First-principles data

Within HSE06, SrBa₂S₃ (space group P-3m1, #164) is found to have an effective mass of electrons of 0.43 m₀.
Within r²SCAN, VWCN (space group P3m1) is found to have a mean density of states in a window of roughly ±0.2 eV centred on E_F of 0.540 states/eV per atom.